Computed values

Q: What does B1WC give for chlorine on the selenium site (site 2 of 4) in AsKSe2 in Cc, no. 9 (site fraction 1/16)?
A: The total spin moment per cell is 1 μB and the highest spin moment of any atom is 0.227 μB.